{"formula": "Pca2₁ Hf0.5Zr0.5O2:C (3.12% anion-site substitution, 3.12% of O sites vacant for charge compensation)", "case": "stress-free, one quasi-random Hf16Zr16C2O60 cell", "xc": "r²SCAN", "mean static relative permittivity at constant strain": 25.0, "εa at fixed strain (static, long axis)": 21.5, "low-frequency dielectric constant along [010], clamped cell": 26.4, "polar-axis (c) static dielectric constant, strain-clamped": 27.3}
{"formula": "polar orthorhombic (Pca21) HfO2 with S on 1.56% of the anion sites", "case": "stress-free, Hf32O63S cell", "xc": "PBEsol", "mean static relative permittivity at constant strain": 22.8, "εa at fixed strain (static, long axis)": 20.4, "low-frequency dielectric constant along [010], clamped cell": 25.2, "polar-axis (c) static dielectric constant, strain-clamped": 22.6}
{"formula": "tetragonal (P42/nmc) HfO2 with Gd on 12.5% of the cation sites and F on 6.25% of the anion sites", "case": "stress-free, one quasi-random Hf28Gd4O60F4 cell", "xc": "HSE06", "remark": "the same calculation in r2SCAN+rVV10 missed its lab check; the tetragonal cell is distorted, and is tetragonal only on average", "mean static relative permittivity at constant strain": 34.6, "lowest principal low-frequency permittivity at constant strain, electronic plus ionic": 21.1, "intermediate principal static dielectric constant at constant strain": 38.6, "highest principal component of the static clamped-strain permittivity": 44.1}
{"formula": "Ruddlesden-Popper Sr4Ti3O10 with 1 La for Sr and 1 Sc for Ti in 2 formula units", "case": "lowest arrangement found, stress-free, space group P1, the ideal Ruddlesden-Popper cell's axes a ≤ b, single domain at 0 K and fixed strain", "xc": "r2SCAN+rVV10 with PBEsol's Born charges and ε∞", "remark": "this method missed its lab check; the Ruddlesden-Popper cell can't hold tilts that may lower it; the cell is polar, so this may be a frozen ferroelectric's response", "average static permittivity ⟨εs⟩": 90.2, "εs along a": 135, "static relative permittivity along the b axis": 106, "static dielectric constant along c": 30.3}
{"formula": "perovskite CaTiO3 with 2 Gd substituting for Ca and 1 Ca vacancy per 8 formula units", "case": "lowest arrangement found, stress-free, space group Pm, pseudocubic axes a ≤ b ≤ c, single domain at 0 K and fixed strain", "xc": "LDA", "remark": "the same calculation in r2SCAN+rVV10 missed its lab check; the perovskite cell's tilts and polarity may come from its cation order; the cell is polar, so this may be a frozen ferroelectric's response; r2SCAN+rVV10 overestimates undoped CaTiO3's permittivity", "average static permittivity ⟨εs⟩": 81.6, "εs along a": 84.5, "static relative permittivity along the b axis": 95.4, "static dielectric constant along c": 64.9}
{"formula": "polar orthorhombic (Pca21) HfO2 with La on 6.25% of the cation sites and W on 3.12% of the cation sites", "case": "stress-free, one quasi-random Hf29La2WO64 cell", "xc": "LDA", "mean static relative permittivity at constant strain": 23.1, "εa at fixed strain (static, long axis)": 20.5, "low-frequency dielectric constant along [010], clamped cell": 25.8, "polar-axis (c) static dielectric constant, strain-clamped": 22.9}
{"formula": "S-substituted anatase TiO2 (1 S on O sites per 16 formula units)", "case": "stress-free, space group P1, the ideal anatase cell's axes a ≤ b, single domain at 0 K and fixed strain", "xc": "r2SCAN+rVV10 with PBEsol's Born charges and ε∞", "remark": "this method missed its lab check; functionals give different space groups; the cell is polar, so this may be a frozen ferroelectric's response", "average static permittivity ⟨εs⟩": 51.0, "εs along a": 48.4, "static relative permittivity along the b axis": 74.2, "static dielectric constant along c": 30.4}
{"formula": "Hf0.5Zr0.5O2, tetragonal, S.G. P42/nmc, cation sites 6.25% Y and 6.25% P", "case": "stress-free, one quasi-random Hf14Zr14Y2P2O64 cell", "xc": "LDA", "remark": "the same calculation in r2SCAN+rVV10 missed its lab check; the tetragonal cell is distorted, and is tetragonal only on average; linear only in small fields", "mean static relative permittivity at constant strain": 34.8, "lowest principal low-frequency permittivity at constant strain, electronic plus ionic": 23.9, "intermediate principal static dielectric constant at constant strain": 39.1, "highest principal component of the static clamped-strain permittivity": 41.5}